First-principles data

| Compound | Space group | Case | Method | Remark | Binding energy of the lowest-energy configuration found (positive = attractive) [eV] |
|---|---|---|---|---|---|
| Cu | Fm-3m, cubic | pair of substitutional aluminum (replacing copper) and interstitial boron atoms, periodic simulation cell of 108 sites | r²SCAN | not checked against measurements; the lone B has another site of nearly the same energy; may not be converged with the k-mesh | 0.008 |